DFT results

| compound | symmetry | case | theory | remark | isotropic hyperfine interaction with the oxygen-17 nucleus [MHz] | anisotropic part b of the ¹⁷O hyperfine interaction (A∥ = a_iso + 2b) [MHz] |
|---|---|---|---|---|---|---|
| quartz (O2Si) | P3221 | oxygen self-interstitial next to the oxygen self-interstitial, charge 0, spin 1, about C1 symmetry, nucleus: O with 2 Si at 1.61 to 1.62 Å, 2.41 Å from the atom with the most spin | r2SCAN on HSE06 geometries | in a test radical the isotropic part was over 25% off the all-electron value | -3.71 | -1.46 |
| monoclinic HfO2 | P21/c | iron in an interstitial position, charge 0, spin 1, about C1 symmetry, nucleus: O with 3 Hf at 2.06 to 2.11 Å, 2.41 Å from the atom with the most spin | r2SCAN on HSE06 geometries | in a test radical the isotropic part was over 25% off the all-electron value | -13.1 | -3.00 |